Calculated properties

compound	symmetry	case	theory	remark	total magnetic moment per cell [μB]	maximum local spin moment [μB]
WMoS2Se2	P3m1	Cl_S center (next to 3 Mo), (0001)-oriented, in-plane biaxial strain of -1.5%, 1 of 8 sites doped	DFT (PBEsol)	doubtful	0.001	0.000
GeBiSbSe4	-	P substituting for Se (next to 3 Bi and 3 Sb) in a sheet, 1 in 16	DFT (PBE)	doubtful: the moment doesn't fit the electron count, so bands are partly filled on this k-mesh	0.777	0.079
ordered AlP0.6As0.4	Cm	neutral Va_P center (site 3 of 3), 30-site supercell	DFT (PBEsol)	doubtful	0.334	0.024
HfGeO4	I41/a	Sb substituting for Ge, 1 in 4	r2SCAN meta-GGA	-	1	0.262
CaMgCl4	C2/m	O substituting for Cl (next to 1 Ca and 2 Mg), 1 in 24	DFT-LDA	-	1	0.689
tin diselenide (SnSe2)	-	Bi_Sn center in a sheet, doped with 25% bismuth	r2SCAN meta-GGA	doubtful	0.125	0.013
AlBAs2	R3m	neutral Va_As center (next to 1 B), 28-site supercell	DFT-LDA	-	0.926	0.092
bismuth telluride (Bi2Te3)	-	neutral Va_Bi center in a sheet, 35-site supercell	DFT (PBEsol)	-	1	0.114